Computed values

sphalerite-type CdTe, -1.6% uniaxial deformation along [110] by DFT (LDA) => E<sub>strained</sub> − E<sub>unstrained</sub> 1.206 meV per atom, stress along the uniaxial loading direction (positive for tension) -0.708 GPa
4H-ZnS, under +2.25% shear between [1-100] and [11-20] by MACE-MPA-0+D3(BJ) (machine-learned potential) => E<sub>strained</sub> − E<sub>unstrained</sub> 0.895 meV per atom, σ<sub>shear</sub> 0.655 GPa